DFT results

| Crystal | Space group | System | Functional | Remark | Result |
|---|---|---|---|---|---|
| monoclinic Au2Pd8Te (110) | C2/m | 11.6 Å thick film | DFT-HSE06 | - | electron work function 4.91 eV |
| MnAl | Pmma | (100) surface, 21.3 Å film | vdW-DF-cx | doubtful: it includes the strain energy of another functional's geometry | E_surf 2.12 J/m^2 |
| tetragonal ScMg4Se5 (100) | I4/mmm | 7.7 Å thick film | DFT-PBEsol | - | electron work function 3.44 eV |
| tetragonal TiHf2O6 (001) | P42/mnm | 18.7 Å thick film | DFT-r2SCAN | - | VBM depth below vacuum 5.05 eV |
| Ba2CdZnO2S2 | P3m1 | (11-20) surface, 4.1 Å film | DFT-PBEsol | - | E_surf 0.47 J/m^2 |
| BaCuN | P42/mmc | neutral Ba vacancy, 24-atom cell | DFT-r2SCAN | - | computed occupied-unoccupied gap 0.000 eV |
| β-MoGe2 | - | point defect Sb_{Ge}, substituted fraction x = 1/18 | DFT-r2SCAN | - | lattice parameter along the a axis 3.336 Å; length of lattice vector c 8.266 Å; doped-site bond distance d_avg, averaged over the 10 nearest neighbours 2.783 Å; ΔV/V (per-atom volumes) 1.947 % |
| CdHgZnTe3 | P3m1 | neutral Te vacancy (site 1 of 6), 36-atom cell, from the pure elements | DFT (LDA) | doubtful: it includes the strain energy of another functional's geometry | energy of formation 2.18 eV |
| tetragonal NiDySb2 | P4/nmm | - | DFT-PBEsol | - | enthalpy of formation -0.75 eV atom⁻¹ |
| ZnMoO4 | P2/c | Sb substituting for Mo, 1 in 4 | SOGGA11 | - | total spin magnetic moment of the cell 0.959 Bohr magnetons; maximum local spin moment 0.154 Bohr magnetons |
| tetragonal WTa2O6 | P42/mnm | - | v2-sregTM | - | electronic density of states near the Fermi level (within about 0.4 eV) 0.312 states/eV per atom |
| rhombohedral AlPd2Ba | R-3m | neutral point defect V_{Pd}, 52-atom simulation cell, with respect to the elemental phases | DFT-HSE06 | doubtful: it includes the strain energy of another functional's geometry | energy of formation 1.65 eV |